DFT results

With r2SCAN+rVV10, we obtain for a surface Ru atom (bonded to H and 9 Ru, and to B of the adsorbate; level with the adsorbate-free surface's top heavy atom; one of 3 alike) beside intact adsorbed BH3 on pristine Ru(0001) (adsorbate coverage of 0.99 per nm²) a d_Ru-H of 1.83 Å, a shortest Ru–Ru bond length of 2.60 Å, a maximum Ru–Ru bond length of 2.81 Å and a d(Ru–B_ads) of 2.13 Å.